Calculated properties

We ran DFT-PBEsol on Sc2GeO4 [Fd-3m] and found that its orientationally averaged effective hole mass (harmonic average) is 1.107 m_0.
We ran r2SCAN-L on CdMg2S2Se [R3m] and found that its orientationally averaged effective hole mass (harmonic average) is 0.511 m_0.
When HgZn4S2Te3 [Cm] (-2.25% biaxial strain in the (001) plane, other dimensions held) is calculated with DFT-PBEsol, the orientationally averaged effective hole mass (harmonic average) is 0.170 m_0, the strain energy is 11.37 meV atom⁻¹ and the average in-plane normal stress (+ tensile, − compressive) is -3.217 GPa.
We ran mBJ on ordered Ba0.5Sr0.5ZrO3 [Amm2] (-1% biaxial strain in the (100) plane) (remark: doubtful: the result may have an error that comes from the set-up or the analysis) and found that its orientationally averaged effective hole mass (harmonic average) is 1.647 m_0.
We ran DFT-PBEsol on ScGaH4F2 [I4/mmm] (remark: doubtful) and found that its orientationally averaged effective hole mass (harmonic average) is 0.500 m_0.
We ran DFT-r2SCAN on wolframite InTaO4 [P2/c] (-1% biaxial strain in the (001) plane) (remark: doubtful) and found that its orientationally averaged effective hole mass (harmonic average) is 2.002 m_0.
When ScOBr [Pmmn] is calculated with r2SCAN+rVV10+SOC (remark: doubtful), the orientationally averaged effective hole mass (harmonic average) is 1.608 m_0.
When Cd3Hg2ZnSe6 [P3m1] is calculated with TASK, the orientationally averaged effective hole mass (harmonic average) is 0.283 m_0.
We ran LDA (VWN) on ordered Mg0.25Cd0.75Se0.25Te0.75 [P3m1] and found that its orientationally averaged effective hole mass (harmonic average) is 0.177 m_0.
We ran r2SCAN+D3(BJ) on BaIn2O4 [R-3m] (+3.6% shear strain between [1-100] and [11-20]) (remark: doubtful) and found that its orientationally averaged effective hole mass (harmonic average) is 2.665 m_0.
When YBr3 [R-3] is calculated with rVV10, the orientationally averaged effective hole mass (harmonic average) is 0.883 m_0, the modulus of rigidity (Hill average) is 6.77 GPa, the E_VRH is 17.45 GPa, the c11 is 26.76 GPa and the c12 is 13.05 GPa.
When NaLi2Rh3S6 [R-3] (-0.8% uniaxial strain along [0001]) is calculated with vdW-DF-cx, the orientationally averaged effective hole mass (harmonic average) is 1.290 m_0.
We ran TASK on pyrite PtN2 (-0.8% biaxial strain in the (001) plane) (remark: doubtful) and found that its orientationally averaged effective hole mass (harmonic average) is 0.249 m_0.
We ran DFT-r2SCAN on double perovskite LiLa2NbO6 (+1% uniaxial strain along [001]) (remark: doubtful: two programs disagree under PBEsol) and found that its orientationally averaged effective hole mass (harmonic average) is 2.671 m_0.
We ran DFT-PBEsol on BaSbO3 [C2/m] (+0.75% uniaxial strain along [001]) (remark: doubtful) and found that its orientationally averaged effective hole mass (harmonic average) is 0.627 m_0.
We ran DFT-PBEsol on LaLuO3 [P3m1] and found that its orientationally averaged effective hole mass (harmonic average) is 1.148 m_0.
We ran r2SCAN+rVV10 on NaNCO [Cm] (remark: doubtful) and found that its orientationally averaged effective hole mass (harmonic average) is 2.484 m_0.
When ordered Sn0.25Si0.75O2 [C2] is calculated with DFT (LDA) (remark: doubtful), the orientationally averaged effective hole mass (harmonic average) is 4.154 m_0.
We ran WC on Na3TeF [Pm-3m] (+1.5% biaxial strain in the (001) plane) and found that its orientationally averaged effective hole mass (harmonic average) is 0.777 m_0.
We ran AM05 on NaMgScI6 [P312] (remark: doubtful) and found that its orientationally averaged effective hole mass (harmonic average) is 1.067 m_0.
We ran DFT-PBEsol on Li2HgSiSSe3 [Cm] (remark: doubtful) and found that its orientationally averaged effective hole mass (harmonic average) is 1.053 m_0.
We ran DFT-r2SCAN on InGa5P2As4 [Pm] (+1.2% biaxial strain in the (001) plane) and found that its orientationally averaged effective hole mass (harmonic average) is 0.158 m_0, its strain energy is 3.366 meV atom⁻¹ and its average in-plane normal stress (+ tensile, − compressive) is 1.932 GPa.
When CH4N2Te [P21212] (at 0.5 GPa) is calculated with rVV10, the orientationally averaged effective hole mass (harmonic average) is 0.760 m_0.
We ran DFT-PBEsol on LaScAl2O6 [Imm2] (+0.8% biaxial strain in the (001) plane) and found that its orientationally averaged effective hole mass (harmonic average) is 1.135 m_0, its strain energy is 1.323 meV atom⁻¹ and its average in-plane normal stress (+ tensile, − compressive) is 2.893 GPa.
We ran MVS on SnGe5N8 [F-43m] (on the lattice of SnSi5N8) and found that its orientationally averaged effective hole mass (harmonic average) is 0.886 m_0.
We ran SG4 on C12H14N4O6Zn [P-1] (at 2 GPa) (remark: doubtful) and found that its orientationally averaged effective hole mass (harmonic average) is 2.466 m_0.
We ran DFT-r2SCAN on RbLiMoO4 [P63] (remark: doubtful) and found that its orientationally averaged effective hole mass (harmonic average) is 5.270 m_0.
We ran r2SCAN+rVV10 on GeC2N2Se2 [P-1] and found that its orientationally averaged effective hole mass (harmonic average) is 0.748 m_0.
When Cs2CuAuI6 [I4/mmm] is calculated with DFT-PBEsol, the orientationally averaged effective hole mass (harmonic average) is 0.274 m_0, the modulus of rigidity (Hill average) is 6.39 GPa, the E_VRH is 16.64 GPa, the c11 is 26.49 GPa and the c12 is 13.85 GPa.
When Cs4RbAuO2Se [P4/mmm] is calculated with DFT-PBEsol (remark: doubtful), the orientationally averaged effective hole mass (harmonic average) is 1.614 m_0.
When Pb2ScBiO6 [R-3] (+1.5% uniaxial strain along [0001], other dimensions held) is calculated with optPBE-vdW, the orientationally averaged effective hole mass (harmonic average) is 1.688 m_0.
When BaHOI [P6_3mc] is calculated with LAK, the orientationally averaged effective hole mass (harmonic average) is 1.202 m_0.